First-principles data

We ran r²SCAN+rVV10 on the reaction Hf(MeCp)2Me(OMe) → Hf(MeCp)2(OMe)* + Me* (Hf(MeCp)2Me(OMe) = methoxo(methyl)bis(methylcyclopentadienyl)hafnium) on bare NiAl(110) (0.92 nm² cell) and found that its Hf-C distance at the transition state (a bond that the reaction breaks) is 3.18 Å and its lower bound on the transition state's imaginary frequency is 79 cm-1.